First-principles data

formula, functional, remark, jump rate per path in the next-easiest direction after the easiest at 25 °C [s⁻¹], jump rate per path in the next-easiest direction after the easiest at 100 °C [s⁻¹], jump rate per path in the next-easiest direction after the easiest at 250 °C [s⁻¹], jump rate per path in the next-easiest direction after the easiest at 400 °C [s⁻¹]
isolated In adatom on W(100), transition-state theory on PBEsol with r2SCAN+rVV10's prefactor, the same calculation in r2SCAN+rVV10 missed its lab check on barriers, 7.1e-08, 0.00066, 22, 7000
"Al (isolated adatom) on TaN (cubic phase, bare (100) surface, distorted)", transition-state theory on RPBE with rev-vdW-DF2's prefactor, "the same calculation in r2SCAN+rVV10 missed its lab check on barriers; a soft, vacancy-free slab, unlike the real crystal", 2.1, 620, 400000, 1.4e+07
isolated Ge adatom on Rh(110), transition-state theory on r2SCAN+rVV10 with PBEsol's prefactor, this method missed its lab check on barriers; the slab's magnetism may be an artefact, 1.5e-08, 0.00017, 6.9, 2500